Computed values

At the DFT-r2SCAN level, CuAu3Zn (C2/c) shows a modulus of the zinc nuclear quadrupole coupling e²Qq/h of 4.04 MHz and a max. NQR freq. (Zn) of 1.14 MHz.